First-principles data

crystal	symmetry	system	functional	remark	result
monoclinic CuAl	No. 11	(010) facet, thickness t = 10.0 Å	DFT-HSE06	doubtful: it includes the strain energy of another functional's geometry	surface energy 1.32 J/m2
monoclinic Cu3Ag4	No. 12	(001) facet, thickness t = 22.6 Å	DFT-r2SCAN	-	surface energy 1.06 J/m2
monoclinic MoW5	No. 12	(110) facet, thickness t = 9.0 Å	optB88-vdW	-	density of states within about 0.2 eV of the Fermi level 0.804 states/eV per atom
Sc5SiSe4	-	slab model of the (100) surface, around 9 Å thick, {310} surface in the parent cubic setting, substitutional S on the outermost Se sites	DFT-HSE06	-	density of states within about 0.2 eV of the Fermi level 0.370 states/eV per atom